DFT results

## Ta5W2Mo2B2 in Cmmm, no. 65, spin-orbit: if heavy
the bands' velocities (r²SCAN, with PBEsol's spin-orbit correction) results
ħω_p (r2SCAN, incl. any SOC correction): 5.32 eV

## Ca2HgAs2 in Cmc21, no. 36
hybrid DFT (HSE06) results
cell volume per atom: 25.5 Å³ per atom

## FeGaRh2O6 in R3, no. 146
r²SCAN+U results
net magnetic moment μ: 0.00 μB/atom

## Mg3TiSn2N6 in Pmc21, no. 26
Meep, on r²SCAN with the gap of HSE06 results
extinction ratio of the wire grid at 193 nm: 36.4 dB
wire-grid transmission for the passed polarisation at 193 nm: 26 %

## half-Heusler ZrIrAs in F-43m, no. 216
TASK results
calculated direct–fundamental bandgap difference (TASK): 0.00 eV

## Li4Pd3As in I4/mmm, no. 139
DFT (r2SCAN) results
mass density: 6.33 g/cm^3
cohesive energy per atom: 3.21 eV per atom
Fermi-level density of states: 0.22 per eV per atom

## Na2AgSb in Cmcm, no. 63, temperature: 600, bands: hse06, carriers: electrons, doping: 19
AMSET without the carriers' screening of phonons (r²SCAN's bands fitted to HSE06's, with spin-orbit coupling) results
AMSET thermopower at n = 10¹⁹ cm⁻³ and T = 600 K: -368 μV/K
maximum n-type power factor at 600 K (AMSET): 19.9 μW/(cm K²)
AMSET-calculated best-axis power factor (PF) at 600 K, maximized over electron concentration: 32.1 μW/(cm K²)
thermoelectric power factor (PF) anisotropy ratio, best/worst axis, with electron doping optimised for the best axis (AMSET, T = 600 K): 2.9
zT_max (n-type, 600 K, assumed κ_lat): 0.68

## PdSiS3 in C2/m
AMSET (on r²SCAN's bands) results
photodiode electron mobility μ_n: 298.8 cm²/(V s)
mobility μ_p of holes in the photodiode material: 27.3 cm²/(V s)

## YBO3 in Cmcm, no. 63, temperature: 300
Boltzmann equation in PET-MAD, on a structure that the potential relaxed and DFT didn't results
mean lattice thermal conductivity κ_L at 300 K (BTE, machine learning potential): 7.10 W m⁻¹ K⁻¹
lattice thermal conductivity along the most conductive direction at 300 K from the Boltzmann transport equation with a machine-learned potential: 8.41 W m⁻¹ K⁻¹
MLIP-BTE phonon thermal conductivity at 300 K, minimised over all directions: 6.08 W m⁻¹ K⁻¹
ratio of maximum to minimum directional lattice thermal conductivity at 300 K from the Boltzmann transport equation with a machine learning interatomic potential: 1.38
direction-averaged LTC in the isotopically pure limit at 300 K (MLP-based phonon BTE): 7.13 W m⁻¹ K⁻¹
mode-averaged relative phonon linewidth ⟨Γ/ω⟩ (MLFF + BTE, 300 K): 1.60 %

## Ti6Si2P in P-62m, no. 189
DFT (r2SCAN) results
cell volume per atom: 15.3 Å³ per atom

## Ir2Si3Te3 in R-3, (0001) surface
r²SCAN+rVV10 results
valence band maximum below the vacuum level: 4.98 eV

## post-aragonite BaCO3
hybrid DFT (HSE06) results
ε_s: 17.3
observed: BaCO3 (Pnma): static permittivity = 8.5

## Nb2WTe3S6 in Pmc21, no. 26
r²SCAN, from the optical spectrum results
ħω_p (Drude): 2.81 eV

## Y2Mo4O15 in P21/c, no. 14
DFT (r2SCAN) results
mass density: 3.98 g/cm^3
energy above the convex hull of competing phases: -3 meV per atom
cohesive energy per atom: 6.10 eV per atom

## TiSeS2 in P21/m, no. 11
rev-vdW-DF2 results
mass density: 4.13 g/cm^3
energy above the convex hull of competing phases: 29 meV per atom

## LuCuAsO in P4/nmm
DFT (r2SCAN) results
bulk modulus B_0: 92 GPa

## Pd5Zn2In2 in P4/mmm, no. 123, spin-orbit: if heavy
phonons alone in r²SCAN, at 300 K results
phonon contribution to the electrical resistivity at 300 K at the r2SCAN level, with any spin-orbit coupling (SOC) correction included: 10.48 μΩ cm
r2SCAN electron mean free path at 300 K, including any spin-orbit correction: 14.3 nm

## LaGdCuTiO6 in P21, no. 4
HSE06, of the electrons alone, at long wavelengths results
optical index n: 2.208
birefringence magnitude: 0.071

## Sn2GeSi in I-42d, no. 122
DFT (r2SCAN) results
bulk modulus B_0: 59 GPa

## AuAlSnTe4 in I-4, no. 82, temperature: 600, bands: hse06, carriers: holes, doping: 19
strained cells' levels (r²SCAN, without spin-orbit coupling) results
deformation potential constant for holes: 3.0 eV

## LaN in R3m
HSE06 with spin-orbit coupling where it matters, averaged at 300 K results
avg. m_h* at the HSE06 level: 0.72 m0

## Ba3CrO5 in P4/ncc
r²SCAN+U results
cell volume per atom: 17.4 Å³ per atom

## AgCd4P11 in F-43m
DFT (r2SCAN) results
formation energy from the elements: -0.04 eV per atom

## (NO2)B2F7 in C2/c, no. 15
r²SCAN+rVV10 results
mass density: 2.34 g/cm^3
energy above the convex hull of competing phases: 4 meV per atom
cohesive energy per atom: 4.66 eV per atom